First-principles data

rubidium aluminum chromium fluoride (RbAlCrF6) [Imma] by DFT-HSE06 -> calculated smallest valence-to-conduction band separation at the same k-point 3.67 eV
AcTeCl [Pnma] by DFT-HSE06 -> calculated smallest valence-to-conduction band separation at the same k-point 1.94 eV, calculated band gap in the presence of spin-orbit coupling 1.70 eV, calculated smallest same-k valence-to-conduction gap with SOC 1.70 eV